Computed values

Task: estimate the r2SCAN result for ScCuIn (P63/mmc).
Answer: crystal density 6.611 g/cm3, ⟨dNN⟩ 2.749 Å, lattice parameter along the a axis 4.500 Å, length of lattice vector c 6.397 Å and ⟨dNN⟩ (Sc site, 14-fold coordination) 3.072 Å

Q: What does PBEsol give for Ni3Au3Ag2 (Fmm2)?
A: The crystal density is 14.04 g/cm3, the ⟨dNN⟩ is 2.672 Å, the lattice parameter along the a axis is 5.478 Å, the unit-cell parameter b is 8.946 Å, the length of lattice vector c is 9.488 Å and the mean Au–neighbor distance (12 nearest neighbors) is 2.743 Å.

Q: What does r2SCAN give for ScPt6Cu (P4/mmm)?
A: The crystal density is 17.58 g/cm3, the ⟨dNN⟩ is 2.747 Å, the lattice parameter along the a axis is 3.921 Å, the length of lattice vector c is 7.858 Å and the ⟨dNN⟩ (Cu site, 12-fold coordination) is 2.750 Å.

Q: What does r2SCAN give for TaRu2In (Fm-3m)?
A: The crystal density is 12.99 g/cm3, the ⟨dNN⟩ is 2.744 Å, the lattice parameter along the a axis is 6.338 Å and the ⟨dNN⟩ (In site, 8-fold coordination) is 2.744 Å.